Calculated properties

Task: estimate the r2SCAN+rVV10 result for a single F adatom on Al(110).
Answer: minimum adatom–Al distance in the ground-state adsorption geometry 1.67 Å, adatom height at the lowest-energy site, relative to the outermost atom of the clean surface 1.88 Å, QTAIM (Bader) charge at the minimum-energy site -0.92 e and absolute value of the Hirshfeld-projected spin moment on the adatom, most stable site 0.00 Bohr magnetons